Calculated properties

r2SCAN with semicore states run on amorphous InGaZnO4 with a low mass density of 5.24 g cm⁻³, O atom (bonded to 1 In, 1 Ga and 1 Zn at 1.85 to 2.08 Å), melt-quench model no. 4, without defects (remark: such values missed their lab check; a learned potential made the glass) finished: ¹⁷O quadrupole coupling C_Q (eQV_zz/h) = 5.47 MHz